Compound, Space group, Case, Theory, Work function [eV]
FeCo2B, Pnma, (001) surface, r2SCAN, 4.6